Calculated properties

| compound | symmetry | system | method | remark | result | experiment |
|---|---|---|---|---|---|---|
| CoNi2NaO4 | P21/m | - | r²SCAN+U+rVV10 | - | magnetization M 0.0 μB per atom | - |
| Pt2Hg2O7 | Fd-3m | - | SCAN | - | theoretical density 11.43 g/cm3; electronic density of states at the Fermi level N(EF) 0.53 per eV per atom | - |
| BiPb2NaSe4 | C2/m | - | r²SCAN+rVV10 | - | ΔHf -0.8 eV atom⁻¹ | - |
| CaIrIn4 | Pmma | (012) surface | r2SCAN | - | workfunction 4.0 eV | - |
| Ag2GeS3 | Cc | - | r²SCAN+rVV10 | - | theoretical density 5.07 g/cm3; energy above the lowest-energy combination of other phases -6 meV atom⁻¹; E_coh per atom 3.56 eV atom⁻¹ | Ag2GeS3 (orthorhombic, Cmc21): density 4.82 g/cm³ (experimental) |
| IrAsTe | P213 | interstitial H | the study of a defect (r²SCAN+rVV10, against HSE06's band edges) | - | defect formation enthalpy at mid-gap EF under the growth conditions most favourable to the defect 1.38 eV | - |
| ZnCdHg2S4(010) surface | P2 | - | r2SCAN | - | specific surface energy 0.2 J/m² | - |
| GaSrSbO | R3m | - | r²SCAN with spin-orbit coupling | - | Rashba character of the spin texture around the conduction band minimum in r²SCAN 45 %; proportion of conduction band edge spin polarization along one axis, r2SCAN meta-GGA 95 %; overall proportion of CBM spin polarization along one axis from r2SCAN 78 %; valley splitting energy at the top of the valence band with the r2SCAN meta-GGA 0.000 meV | - |
| Al4Zn2Au3Pt3(01-13) surface | P-3m1 | - | r2SCAN | - | specific surface energy 1.0 J/m² | - |
| Ni5U | F-43m | - | r2SCAN | - | charge-current spin polarization Pj (majority spin positive) -13 %; minimum plasma frequency over all directions 1.83 eV; ħω_p (largest principal component) 1.83 eV; product of bulk resistivity and electron mean free path 27.0 10⁻¹⁶ Ω m²; minimum ρλ over the transport axes 27.0 10⁻¹⁶ Ω m²; resistivity scaling figure of merit ρ0 × λ (worst axis) 27.0 10⁻¹⁶ Ω m² | - |
| Nd5NSe4 | C2/m | - | r2SCAN | 4f moments left out | magnetization M 0.0 μB per atom | - |
| Sn2Sr6O(010) surface | P21/c | - | r2SCAN | - | specific surface energy 0.5 J/m² | - |